DFT results

At the PBEsol + dilute-defect thermodynamics level, interstitial Si in Mo3Si (Pm-3n) (remark: not checked against measurements; a host atom left its site as it relaxed) shows an effective defect formation energy in the stoichiometric compound at low temperature of 6.61 eV.
At the rev-vdW-DF2 level, the reaction cyclo[CCH2CHCHCHCHCHCH]* → cyclo[CCH2CCHCHCHCHCH]* + H* on Si-terminated PtSi(011) (axes b < a < c) shows a breaking C-H bond distance at the TS of 1.76 Å, a ν‡ (magnitude of the imaginary frequency, fixed slab) of 745 cm^-1, a q_Bader(ads) at the TS of -1.23 e and a ZPE correction to the forward barrier of -0.18 eV.
According to PBEsol ΔSCF on r²SCAN geometries, a nitrogen interstitial defect (N_i) in ordered Hf0.5Zr0.5O2 (Pc, No. 7) (polar orthorhombic phase, Hf and Zr in alternate (001) planes, charge +3, atom: N with 3 O at 1.43 Å, 2 Hf at 2.26 to 2.38 Å and 1 Zr at 2.93 Å, part of the defect) (remark: such values missed their lab check) has a ΔEB(N 1s) relative to N_O (q = -1) of 9.17 eV.
At the rev-vdW-DF2 level, Mg in place of one Ru atom 4.6 Å below the Ru(10-10) surface (remark: this method missed its lab check on pure metals) shows a formation energy of substitutional Mg on the Ru site (referenced to the elemental solids) of 0.65 eV.